DFT results

With rev-vdW-DF2, we obtain for N replacing one Se atom in an isolated Janus MoSSe monolayer of 2H type (remark: such values missed their lab check) a transition level above valence band (+1/0) of -0.10 eV, a transition level below conduction band (+1/0) of 1.72 eV, a transition level relative to the vacuum level (+1/0) of -5.96 eV, a transition level above valence band (0/-1) of 0.79 eV, a transition level below conduction band (0/-1) of 0.83 eV and a transition level relative to the vacuum level (0/-1) of -5.07 eV.
Calculations on interstitial Sb in a-SiCN:H with 39 at.% H (averaged over the lowest-energy site in each cell) with r²SCAN (remark: not checked against measurements; the glass is a bond-switching model; inside a band) yield a transition level above valence band (+3/+2) of -0.79 eV and a transition level above valence band (+2/+1) of -0.11 eV.
Calculations on a substitutional rhodium impurity at the indium site in rhombohedral indium gallium zinc oxide [R3m, no. 160] with DD-RSH-CAM (remark: less sure for a partly filled d or f shell; the carriers may be the host's own; a charge may not be stable; the host's gap may be too wide) yield a transition level above valence band (+4/+2) of 0.70 eV and a transition level below conduction band (+4/+2) of 3.76 eV.
With r²SCAN, we obtain for Co on Si's site in diamond cubic Si [Fd-3m] (in its lowest form at each charge) (remark: one charge would lose its carrier to a band) a transition level above valence band (-1/-2) of 0.86 eV, a pressure coefficient of the transition level's height above the valence band (-1/-2) of 9 meV/GPa and a pressure coefficient of the transition level's depth below the conduction band (-1/-2) of -26 meV/GPa. When Si (Fd-3m) is measured, the defect level below the conduction band is 0.53 eV (for Co, acceptor, Co2- level).
With rev-vdW-DF2, we obtain for an adatom of Bi on free-standing monolayer 1T-ZrS2 (remark: such values missed their lab check) a transition level above valence band (+2/+1) of 0.63 eV, a transition level below conduction band (+2/+1) of 0.51 eV, a transition level relative to the vacuum level (+2/+1) of -5.97 eV, a transition level above valence band (+1/0) of 0.71 eV, a transition level below conduction band (+1/0) of 0.43 eV and a transition level relative to the vacuum level (+1/0) of -5.89 eV.
With DD-RSH-CAM, we obtain for a substitutional aluminum impurity at the boron site in hexagonal boron nitride (remark: the carriers may be the host's own) a transition level above valence band (+1/0) of 0.65 eV, a transition level below conduction band (+1/0) of 6.08 eV, a transition level above valence band (0/-2) of 5.96 eV and a transition level below conduction band (0/-2) of 0.77 eV.
Calculations on an adatom of Bi on free-standing monolayer 1T-SnSe2 with rev-vdW-DF2 (remark: such values missed their lab check) yield a transition level above valence band (+2/+1) of -0.37 eV, a transition level below conduction band (+2/+1) of 1.08 eV and a transition level relative to the vacuum level (+2/+1) of -6.54 eV.
Calculations on a substitutional nitrogen impurity at the oxygen site next to a substitutional nitrogen impurity at the oxygen site in c-indium oxide (lowest formation energy configuration for each q) with HSE06 (remark: not checked against measurements) yield a transition level above valence band (+3/+2) of 1.66 eV, a pressure coefficient of the transition level's height above the valence band (+3/+2) of -42 meV/GPa and a pressure coefficient of the transition level's depth below the conduction band (+3/+2) of 79 meV/GPa.
With HSE06, we obtain for the sulfur vacancy in an isolated 2H-phase WS2 monolayer stretched biaxially by 4% (remark: such values missed their lab check) a transition level above valence band (0/-1) of 1.41 eV, a transition level below conduction band (0/-1) of -0.03 eV and a transition level relative to the vacuum level (0/-1) of -4.48 eV.
Calculations on a substitutional boron impurity at the oxygen site in anatase titanium dioxide with DD-RSH-CAM (remark: an unsure finite-size correction) yield a transition level above valence band (+5/+4) of 4.35 eV and a transition level below conduction band (+5/+4) of 0.31 eV.
Calculations on a phosphorus vacancy next to a gallium vacancy in gallium phosphide (lowest formation energy configuration for each q) with DD-r2SCAN (remark: not checked against measurements) yield a transition level above valence band (+1/0) of 0.43 eV, a pressure coefficient of the transition level's height above the valence band (+1/0) of -20 meV/GPa and a pressure coefficient of the transition level's depth below the conduction band (+1/0) of 3 meV/GPa.
Calculations on adjacent S vacancies in the same plane of free-standing monolayer 1T-HfS2 with r2SCAN+rVV10 (remark: a shallow level, mostly set by the cell's size; depends on the cell's size; such values missed their lab check) yield a transition level above valence band (+2/+1) of 1.03 eV, a transition level below conduction band (+2/+1) of 0.59 eV, a transition level relative to the vacuum level (+2/+1) of -5.68 eV, a transition level above valence band (+1/0) of 1.38 eV, a transition level below conduction band (+1/0) of 0.24 eV and a transition level relative to the vacuum level (+1/0) of -5.33 eV.